{"compound": "chromium(III) oxide", "space_group": "R-3c, rhombohedral", "method": "GGA-PBEsol", "a-axis lattice constant [Å]": 4.847, "c [Å]": 13.74, "lab value": "a = 4.954, c = 13.584 Å (eskolaite, α-Al2O3 type, 299 K, X-ray diffraction)"}
{"compound": "sphalerite (zinc sulphide)", "system": "Se on the S site, substituted fraction x = 1/16", "method": "r²SCAN", "a-axis lattice constant [Å]": 5.402, "⟨dNN⟩ (dopant site, 4-fold coordination) [Å]": 2.426, "per-atom volume change ΔV/V0 [%]": 0.942}